First-principles data

the aqueous cleavage of the Si-O bond of Si(OH)2F-OSiH3 (a cluster model of SiO2) by HF with HCl, 3 further explicit waters, etchant at 1 mol/L, its parts already together, associative path; ωB97M-V/C-PCM//B3LYP-D4 (remark: this method missed its lab check); Gibbs free energy of association of the separated reactants into the reactant complex at 25 °C: 18.7 kJ/mol; first transition-state free energy with respect to infinitely separated reactants (silicon–fluorine bond formation and hydrogen transfer, 25 °C): 51.3 kJ/mol; ΔG(INT1, adduct) at 25 °C relative to separated reactants: 31.4 kJ/mol; ΔG of TS2 vs. separated reactants (H transfer, 25 °C): 34.1 kJ/mol; relative Gibbs energy of the adduct INT2 (25 °C, separated reactants as zero): 33.1 kJ/mol; Gibbs free energy of the product complex relative to the separated reactants at 25 °C: 9.0 kJ/mol
Si-N bond scission by aqueous NH3 in Si(NH2)2(OH)-NHSiH3 (a model cluster for Si3N4), 3 further explicit waters, etchant at 1 mol/L, associative path; ωB97M-V/SMD//B3LYP-D4 (remark: this method missed its lab check); Gibbs free energy of association of the separated reactants into the reactant complex at 25 °C: 19.3 kJ/mol; ΔG of TS1 for Si-N bond formation at 25 °C with respect to the separate reactants: 51.9 kJ/mol; ΔG(INT1, adduct) at 25 °C relative to separated reactants: 49.6 kJ/mol; ΔG of TS2 vs. separated reactants (H transfer, 25 °C): 91.5 kJ/mol; relative Gibbs energy of the adduct INT2 (25 °C, separated reactants as zero): 90.2 kJ/mol; Gibbs free energy of the third intermediate (adduct) relative to the separated reactants at 25 °C: 75.8 kJ/mol
aqueous reaction in which water, with the aid of HF, breaks the Si-F bond on post-halogen-etch silicon (modeled as the cluster Si(SiH3)3-F), 3 further explicit waters, etchant at 1 mol/L, associative path; r2SCAN-D4/SMD//B3LYP-D4 (remark: this method missed its lab check); Gibbs free energy of association of the separated reactants into the reactant complex at 25 °C: 29.2 kJ/mol; Gibbs free energy change for forming the intermediate adduct from the separated reactants at 25 °C: 56.0 kJ/mol; ΔG(separated reactants → TS2) for Si–F bond cleavage with transfer of hydrogen at 25 °C: 66.6 kJ/mol; Gibbs free energy of the product complex relative to the separated reactants at 25 °C: 35.9 kJ/mol
P–O bond cleavage in PO(OH)2-OPO(OH)2 (a cluster model of phosphosilicate glass) by HF2⁻ in aqueous solution, 3 further explicit waters, etchant at 1 mol/L, associative path; LC-ωPBE-D3(BJ)/SMD//B3LYP-D4 (remark: this method missed its lab check); Gibbs free energy of association of the separated reactants into the reactant complex at 25 °C: -50.0 kJ/mol; first transition-state free energy with respect to infinitely separated reactants (phosphorus–fluorine bond formation and hydrogen transfer, 25 °C): 39.5 kJ/mol; ΔG(INT1, adduct) at 25 °C relative to separated reactants: 19.7 kJ/mol; relative Gibbs energy of the adduct INT2 (25 °C, separated reactants as zero): -7.3 kJ/mol; TS3 free energy relative to infinitely separated reactants (P–O scission with 3 H transfers, T = 25 °C): 6.3 kJ/mol; Gibbs free energy of the product complex relative to the separated reactants at 25 °C: -73.4 kJ/mol
wet-etch step in which liquid water breaks the Si-C bond of Si(CH2SiH3)2F-CH2SiH3 (cluster model for SiC or SiCO), 3 further explicit waters, in pure water, associative path; ωB97M-V/SMD//B3LYP-D4 (remark: this method missed its lab check); Gibbs free energy of association of the separated reactants into the reactant complex at 25 °C: 22.4 kJ/mol; ΔG of TS1 for Si-O bond formation at 25 °C with respect to the separate reactants: 114.7 kJ/mol; ΔG(INT1, adduct) at 25 °C relative to separated reactants: 107.8 kJ/mol; relative Gibbs energy of the adduct INT2 (25 °C, separated reactants as zero): 111.5 kJ/mol; Gibbs energy of the third transition state relative to the separated reactants (Si-C breaks and 2 H transfers, 25 °C): 181.5 kJ/mol; Gibbs free energy of the product complex relative to the separated reactants at 25 °C: -69.2 kJ/mol
H3O⁺-assisted Si–O bond cleavage by HF in the low-k organosilicate cluster model Si(CH3)3-OH in aqueous solution, 3 further explicit waters, etchant at 1 mol/L, its parts already together, direct path with no adduct; ωB97M-V/C-PCM//B3LYP-D4 (remark: this method missed its lab check); Gibbs free energy of association of the separated reactants into the reactant complex at 25 °C: 24.1 kJ/mol; G(TS) − G(separated reactants) for Si–F bond making, Si–O bond breaking and 3 H transfers at 25 °C: 53.6 kJ/mol; Gibbs free energy of the product complex relative to the separated reactants at 25 °C: -9.5 kJ/mol
the aqueous cleavage of the Ge-O bond of Ge(OH)F2-OGe(OH)3 (a cluster model of GeO2) by HCl, 3 further explicit waters, etchant at 1 mol/L, its parts already together, associative path; LC-ωPBE-D3(BJ)/SMD//B3LYP-D4 (remark: this method missed its lab check); Gibbs free energy of association of the separated reactants into the reactant complex at 25 °C: 8.9 kJ/mol; ΔG of TS1 for Ge-Cl bond formation at 25 °C with respect to the separate reactants: 18.4 kJ/mol; ΔG(INT1, adduct) at 25 °C relative to separated reactants: -11.9 kJ/mol; free energy of the second transition state (Ge–O bond formation and hydrogen transfer) with respect to the isolated reactants at 25 °C: 15.3 kJ/mol; relative Gibbs energy of the adduct INT2 (25 °C, separated reactants as zero): -6.3 kJ/mol; free energy at 25 °C of the third activated complex (2 hydrogen transfers) with the separated reactants taken as zero: 9.0 kJ/mol
the aqueous cleavage of the Si-Si bond of SiH2(SiH3)-SiH3 (a cluster model of silicon) by HF2⁻, 3 further explicit waters, etchant at 1 mol/L, associative path; ωB97M-V/SMD//B3LYP-D4 (remark: this method missed its lab check); Gibbs free energy of association of the separated reactants into the reactant complex at 25 °C: 29.6 kJ/mol; relative Gibbs free energy of TS1 (Si-F bond forming and 2 H transfers, 25 °C, separated reactants set to zero): 71.5 kJ/mol; ΔG(INT1, adduct) at 25 °C relative to separated reactants: 63.3 kJ/mol; Gibbs free energy change at 25 °C from the separated reactants to the second intermediate, with the bond broken and a new group bonded to the central atom: 97.9 kJ/mol; G_rel of intermediate 3 (bond cleaved, new substituent on the central atom, 25 °C, zero at isolated reactants): 96.1 kJ/mol; relative Gibbs energy of TS4 (2 H transfers, 25 °C, separated reactants taken as zero): 96.7 kJ/mol
hydrolytic cleavage of the Si–H bond in Si(SiH3)F2-H (a cluster representing silicon) in liquid water, 3 further explicit waters, in pure water, associative path; ωB97M-V/C-PCM//B3LYP-D4 (remark: this method missed its lab check); Gibbs free energy of association of the separated reactants into the reactant complex at 25 °C: 19.1 kJ/mol; relative Gibbs free energy of TS1 (Si-O bond forming and 2 H transfers, 25 °C, separated reactants set to zero): 57.7 kJ/mol; Gibbs free energy change for forming the intermediate adduct from the separated reactants at 25 °C: 37.7 kJ/mol; free energy of the second transition state (Si–H bond breaking and hydrogen transfer) with respect to the isolated reactants at 25 °C: 70.1 kJ/mol; Gibbs free energy of the product complex relative to the separated reactants at 25 °C: -84.4 kJ/mol
the aqueous cleavage of the Si-C bond of SiF3-CH3 (a cluster model of a low-k organosilicate) by HF, 3 further explicit waters, etchant at 1 mol/L, associative path; r2SCAN-D4/SMD//B3LYP-D4 (remark: this method missed its lab check); Gibbs free energy of association of the separated reactants into the reactant complex at 25 °C: 29.7 kJ/mol; relative Gibbs free energy of TS1 (Si-F bond forming and 2 H transfers, 25 °C, separated reactants set to zero): 37.7 kJ/mol; Gibbs free energy change for forming the intermediate adduct from the separated reactants at 25 °C: 23.0 kJ/mol; Gibbs energy of the second transition state relative to the separated reactants (Si-O forms, Si-C breaks and 2 H transfers, 25 °C): 124.7 kJ/mol; Gibbs free energy of the product complex relative to the separated reactants at 25 °C: -75.1 kJ/mol
HF-induced splitting of Ga(OH)2(H2O)-PH2 (GaP model cluster) at its Ga–P bond under aqueous conditions, 1 further explicit water, etchant at 1 mol/L, a path on which the metal first binds the new group; ωB97M-V/C-PCM//B3LYP-D4 (remark: this method missed its lab check; includes the metal's uptake of water; the metal may hold too few waters); Gibbs free energy of association of the separated reactants into the reactant complex at 25 °C: -9.0 kJ/mol; relative Gibbs free energy of TS1 (Ga-F bond forming and 2 H transfers, 25 °C, separated reactants set to zero): 21.7 kJ/mol; relative Gibbs energy of intermediate 1 (bond intact, new group other than H2O on the metal center, 25 °C, separated reactants = 0): -35.0 kJ/mol; free energy of the second transition state (3 hydrogen transfers) with respect to the isolated reactants at 25 °C: 37.5 kJ/mol; ΔG of the second intermediate vs. separated reactants (bond intact, new ligand other than H2O on the metal, 25 °C): -3.3 kJ/mol; Gibbs free energy of the product complex relative to the separated reactants at 25 °C: -27.0 kJ/mol
the aqueous cleavage of the Ge-Ge bond of GeH2(GeH3)-GeH3 (a cluster model of germanium) by acid hydrolysis with H3O⁺, 3 further explicit waters, etchant at 1 mol/L, direct path with no adduct; LC-ωPBE-D3(BJ)/SMD//B3LYP-D4 (remark: this method missed its lab check); Gibbs free energy of association of the separated reactants into the reactant complex at 25 °C: 31.2 kJ/mol; Gibbs free energy of the transition state (Ge–O formation, Ge–Ge cleavage and 2 H transfers) relative to the separated reactants at 25 °C: 201.2 kJ/mol; Gibbs free energy of the product complex relative to the separated reactants at 25 °C: 51.1 kJ/mol